Computed values

PET-OMAD-S (machine-learned potential) run on KInBa2Br6 (space group R3) finished: G_VRH = 3.12 GPa, Young's modulus E in the Hill approximation = 8.72 GPa, c11 = 23.77 GPa, c12 = 17.26 GPa, c13 = 12.50 GPa, c33 = 12.19 GPa